First-principles data

isolated Si adatom on Ni(100) by RPBE → ΔEex (exchange with a surface atom) 0.040 eV
isolated Hf adatom on W(211) by PBEsol → ΔEex (exchange with a surface atom) 0.224 eV